First-principles data

Q: What does SCAN give for Al$_5$Pt in P-3m1, no. 164 (constrained to the NiAl$_5$ lattice)?
A: The density of states within about 0.2 eV of the Fermi level is 0.350 states/eV per atom.

Task: estimate the HISS result for Al$_2$RhTi in I4/mmm, no. 139 (at 4.5 GPa).
Answer: density of states within about 0.2 eV of the Fermi level 0.418 states/eV per atom, spin polarisation near the Fermi level 83.30 % and largest spin moment on one atom 0.986 μB

Task: estimate the r2SCAN+rVV10 result for Ca3Mn2O5 in Immm.
Answer: density of states within about 0.2 eV of the Fermi level 0.131 states/eV per atom, spin polarisation near the Fermi level 2.11 % and largest spin moment on one atom 3.070 μB

Task: estimate the DFT (PBEsol) result for AuPd in R-3m, no. 166.
Answer: density of states within about 0.2 eV of the Fermi level 0.697 states/eV per atom, mean Fermi velocity 4.840 10⁵ m/s, Drude plasma energy (mean over directions) 6.124 eV, Drude plasma energy (in the basal plane) 6.231 eV, Drude plasma energy (along c) 5.903 eV and resistivity times mean free path, ρλ (mean over directions) 8.951 10⁻¹⁶ Ω m²

Task: estimate the DFT-LDA result for AgGaGe$_5$ in P4/mmm, no. 123.
Answer: density of states within about 0.2 eV of the Fermi level 0.391 states/eV per atom

Task: estimate the AM05 result for FeIr$_7$ in Fm-3m, no. 225 (remark: not the ground state; doubtful).
Answer: density of states within about 0.2 eV of the Fermi level 1.077 states/eV per atom

Task: estimate the DFT (PBEsol) result for BaCu$_3$O$_4$ in Cmmm, no. 65 ([001] axis strained uniaxially by +3%).
Answer: density of states within about 0.2 eV of the Fermi level 0.331 states/eV per atom, spin polarisation near the Fermi level 1.72 %, largest spin moment on one atom 0.187 μB, energy relative to the unstrained cell 2.338 meV/atom and uniaxial stress, positive in tension 1.722 GPa

Q: What does hybrid DFT (HSE06) give for CuInZnZr in F-43m, no. 216?
A: The density of states within about 0.2 eV of the Fermi level is 0.301 states/eV per atom, the mean Fermi velocity is 5.870 10⁵ m/s, the shear modulus (Hill average) is 39.54 GPa, the Young's modulus (Hill average) is 105.7 GPa, the elastic constant C11 is 142.8 GPa and the elastic constant C12 is 89.72 GPa.